Calculated properties

## BaSn3S4 (P21/c)
r2SCAN+rVV10 results
volume: 26.7 Å³/atom

## pyrochlore Dy$_{2}$Pt$_{2}$O$_{7}$
PBE0 results
volume: 11.9 Å³/atom